Simulation summary

[BLYP] Y2CoPtB (P4/mmm): cell volume per atom = 19 Å³ per atom
[r2SCAN] Mo-Rh-Al compound Mo₂RhAl (Pmmm): electronic density of states near the Fermi level (within about 0.2 eV) = 0.558 states/eV per atom, Fermi velocity averaged over the Fermi surface = 4.419 10⁵ m/s
[BEEF-vdW] Cr2Ir (Cmcm), +3.38% shear strain between [100] and [010]: electronic density of states near the Fermi level (within about 0.2 eV) = 1.252 states/eV per atom, ΔE vs. the undeformed cell = 6.483 meV atom⁻¹, shearing stress (τ) = 4.749 GPa
[LDA] Sc3ZnS (Pm-3m): incompressibility = 86 GPa
[HSE06] magnesium zinc sulfide (Mg₂Zn₅S₇) (R3m): cell volume per atom = 21 Å³ per atom
[LDA] Fe-Pt-Ni compound FePtNi (I4mm): total magnetic moment per atom = 1.2 μB/atom
[HSE06] SrPt3P (I4mm), on the lattice of CaPt3P: electronic density of states near the Fermi level (within about 0.2 eV) = 0.534 states/eV per atom
[LDA] ordered Mg₀.₅Zn₀.₅Se (Pmc2₁): calculated E_g = 1.8 eV